DFT results

zircon-type ZrSiO4, lanthanum-for-zirconium substitution, charge +1, spin 1, about C1 symmetry, nucleus: Zr with 8 O at 2.05 to 2.31 Å, 2.11 Å from the atom with the most spin
functional: DD-PBE0 on HSE06 geometries
remark: the defect's images may have set the spin's place
quadrupole coupling eQVzz/h of ⁹¹Zr: -26.3 MHz
net spin on the atom (in its Voronoi cell): -0.014 electrons

ordered Hf0.5Zr0.5O2 (Pc), pair made of a scandium-for-hafnium substitution and a tantalum-for-hafnium substitution, polar orthorhombic phase, Hf and Zr in alternate (001) planes, charge +1, spin 1/2, about C1 symmetry, nucleus: Zr with 7 O at 2.02 to 2.27 Å, 2.27 Å from the atom with the most spin
functional: r2SCAN on HSE06 geometries
quadrupole coupling eQVzz/h of ⁹¹Zr: -32.5 MHz
net spin on the atom (in its Voronoi cell): -0.009 electrons